First-principles data

Task: estimate the HSE06 result for a film with its surfaces parallel to the (110) planes of CHfSiZr (about 12 Å thick (on the ordered crystal's own axes), with Ti for the outermost Si).
Answer: density of states within about 0.2 eV of the Fermi energy 0.296 states/eV per atom, DOS spin polarization near EF -33.69 % and largest local magnetic moment (spin contribution) 1.772 μ_B